Simulation summary

1. INT1 for the aqueous F⁻ cleavage of Si-Si in SiH(SiH$_{3}$)$_{2}$-SiH$_{3}$ (cluster model of silicon), 4 further explicit waters, etchant at 1 mol/L, associative path; at this point: adduct: B3LYP-D4/C-PCM Si-Si distance (bond to the leaving group) 2.455 Å, Si-F distance (new bond) 1.988 Å, angle between the new bond and the bond to the leaving group 176 degrees
2. transition state 3 for the OH⁻-mediated scission of the Si–Si bond in SiH(SiH$_{3}$)$_{2}$–SiH$_{3}$ (model cluster for Si) in water, 2 further explicit waters, etchant at 1 mol/L, associative path; at this point: H transfer: B3LYP-D4/C-PCM Si-Si distance (bond to the leaving group) 4.026 Å, magnitude of the imaginary frequency 1003 cm-1
3. solute SiF$_{3}$-SiH(SiH$_{3}$)$_{2}$ in liquid H2O, starting structure, before any attack on the bond at the dash: B3LYP-D4/C-PCM Si-Si distance (bond to the leaving group) 2.321 Å
4. second intermediate in the aqueous cleavage of the Si-Si bond of Si(OH)3-Si(SiH3)(GeH3)2 (a cluster model of SiGe) by water, 3 further explicit waters, in pure water, associative path; at this point: with the bond broken and a new group on the center: B3LYP-D4/C-PCM Si-Si distance (bond to the leaving group) 4.334 Å
5. the second transition state in the aqueous oxidation of the Si-Si bond of Si(SiH3)(OH)2-SiH3 (a cluster model of silicon) by HO2⁻, 4 further explicit waters, etchant at 1 mol/L, multistep oxidation; at this point: Si-O forms, Si-Si breaks, O-O breaks and H transfer: B3LYP-D4/C-PCM Si-Si distance (bond to the leaving group) 2.490 Å, magnitude of the imaginary frequency 411 cm-1